1. InGaZnO4 quenched into the amorphous state at 3 K ps⁻¹, In atom (bonded to 5 O; 3.33 Å from the defect) at an O vacancy (charge 0; the missing O was bonded to 1 In and 2 Ga; nearest metals Ga at 1.7 Å, In at 1.9 Å, Ga at 2.4 Å, In at 3.3 Å and Ga at 3.4 Å): HSE06 on r2SCAN geometries (remark: such values missed their lab check, which had only other elements; a learned potential made the glass; the sign means little, as η is near 1) quadrupole coupling C_Q of ¹¹⁵In -287 MHz